Simulation summary

hexagonal InB₂As₃ in P6̄m2, no. 187 by DFT (LDA) => density of states within about 0.4 eV of the Fermi level 0.301 states/eV per atom
hexagonal Nb₂VN₃ in P6̄m2, no. 187 by DFT (r2SCAN) => density of states within about 0.4 eV of the Fermi level 0.171 states/eV per atom
orthorhombic In₃SbBi₂ in Pmm2, no. 25 by DFT (PBEsol) (remark: doubtful) => density of states within about 0.4 eV of the Fermi level 0.289 states/eV per atom
orthorhombic PdNi in Pmmn, no. 59, alternating spin-up and spin-down (110) planes by DFT (r2SCAN) (remark: doubtful) => density of states within about 0.4 eV of the Fermi level 1.235 states/eV per atom
pyrite-type PdSe₂, (110) plane strained biaxially by -1.5% by TPSS => density of states within about 0.4 eV of the Fermi level 0.575 states/eV per atom
trigonal ordered GeS₁.₄Se₀.₆ in P3m1, no. 156 by optB88-vdW => density of states within about 0.4 eV of the Fermi level 0.153 states/eV per atom
tetragonal Co₄NiSi₁₀ in I4/m, no. 87, (001) plane strained biaxially by -1.5% by DFT (PBE) => density of states within about 0.4 eV of the Fermi level 0.279 states/eV per atom
hexagonal Ta₆AsP₅ in P6̄2m, no. 189 by WC => density of states within about 0.4 eV of the Fermi level 0.339 states/eV per atom
HfZrH4 in R-3m by DFT (PBE) => density of states within about 0.4 eV of the Fermi level 0.291 states/eV per atom
tetragonal RuPd in P4/mmm, no. 123, using the MnPd cell parameters by LDA (VWN) => density of states within about 0.4 eV of the Fermi level 1.473 states/eV per atom
Ag5CuSn2 in Pm, +1% uniaxial strain along [010] by DFT (PBEsol) => density of states within about 0.4 eV of the Fermi level 0.267 states/eV per atom, energy relative to the unstrained cell 0.560 meV/atom, uniaxial stress, positive in tension 0.803 GPa
monoclinic WRu₃O₈ in P2/m, no. 10 by revTPSS => density of states within about 0.4 eV of the Fermi level 0.589 states/eV per atom
orthorhombic Ag₃CuIn₈ in C222, no. 21, -0.8% [100] uniaxial strain by DFT (PBE) => density of states within about 0.4 eV of the Fermi level 0.403 states/eV per atom, uniaxial stress, positive in tension -0.237 GPa
monoclinic ordered VSnS₃.₅Se₀.₅ in Cm, no. 8, spin polarization neglected by rSCAN => density of states within about 0.4 eV of the Fermi level 0.501 states/eV per atom
tetragonal ReMoO₆ in P42₁2, no. 90 by rSCAN => density of states within about 0.4 eV of the Fermi level 0.163 states/eV per atom
Ba4HfZrNb2O12 in P4/mmm by DFT (r2SCAN) => density of states within about 0.4 eV of the Fermi level 0.214 states/eV per atom
orthorhombic ordered Hf₀.₅Ti₀.₅WO₄ in Cmmm, no. 65, +1% [001] uniaxial strain by WC => density of states within about 0.4 eV of the Fermi level 0.401 states/eV per atom
Sb10Te3 in R-3m by DFT (PBEsol) => density of states within about 0.4 eV of the Fermi level 0.204 states/eV per atom
orthorhombic FeCoNi₂ in Pmm2, no. 25, (100) plane strained biaxially by -1.2% by DFT (PBEsol) => density of states within about 0.4 eV of the Fermi level 0.840 states/eV per atom, spin polarisation near the Fermi level -46.17 %, largest spin moment on one atom 2.728 μB, energy relative to the unstrained cell 2.837 meV/atom, mean in-plane stress, positive in tension -3.538 GPa
trigonal Ti₃V₂S₂Se₈ in P3m1, no. 156, using the Zr₃V₂S₂Se₈ cell parameters by DFT (r2SCAN) => density of states within about 0.4 eV of the Fermi level 0.426 states/eV per atom, spin polarisation near the Fermi level 51.16 %, largest spin moment on one atom 1.438 μB
rhombohedral ZnIn₂P₂I₂ in R3m, no. 160 by DFT (LDA) => density of states within about 0.4 eV of the Fermi level 0.301 states/eV per atom
orthorhombic TiRu₂IrO₈ in Cmm2, no. 35 by DFT (PBE) => density of states within about 0.4 eV of the Fermi level 0.552 states/eV per atom
orthorhombic MgBi₂O₅ in Cmcm, no. 63, at p = 9 GPa by PW91 => density of states within about 0.4 eV of the Fermi level 0.272 states/eV per atom
rutile VO₂ by DFT (PBEsol) => density of states within about 0.4 eV of the Fermi level 0.557 states/eV per atom, spin polarisation near the Fermi level 77.93 %, largest spin moment on one atom 1.014 μB
orthorhombic Pb₃HfNb₂O₉ in Cmmm, no. 65, (001) plane strained biaxially by +0.5% by DFT (PBEsol) => density of states within about 0.4 eV of the Fermi level 0.314 states/eV per atom, energy relative to the unstrained cell 0.720 meV/atom, mean in-plane stress, positive in tension 1.889 GPa
monoclinic ordered Si₀.₅Ge₀.₂₅Sn₀.₂₅ in Cm, no. 8 by r²SCAN+rVV10 => density of states within about 0.4 eV of the Fermi level 0.099 states/eV per atom
trigonal HfW₂Mo₃C₆ in P3m1, no. 156 by DFT (PBEsol) => density of states within about 0.4 eV of the Fermi level 0.335 states/eV per atom
monoclinic PdAu₄Cu₃Sn₄ in C2/m, no. 12 by WC => density of states within about 0.4 eV of the Fermi level 0.352 states/eV per atom
rhombohedral Sn₃Si₄Ge₇ in R3m, no. 160, ordered R3m structure with 29% unlike-atom pairs by AM05 => density of states within about 0.4 eV of the Fermi level 0.070 states/eV per atom
trigonal Mo₃ReS₅Se₃ in P3m1, no. 156 by optB88-vdW => density of states within about 0.4 eV of the Fermi level 0.287 states/eV per atom
tetragonal K₃Re₂OBr₁₀ in I4/mmm, no. 139, -2% [001] uniaxial strain by DFT (PBEsol) (remark: doubtful: the average over energy may be far from the value at the Fermi level itself, and can even change the other way) => density of states within about 0.4 eV of the Fermi level 0.334 states/eV per atom, spin polarisation near the Fermi level -40.43 %
orthorhombic Hf₂ZrNbO₈ in Pmm2, no. 25 by AM05 (remark: doubtful) => density of states within about 0.4 eV of the Fermi level 0.256 states/eV per atom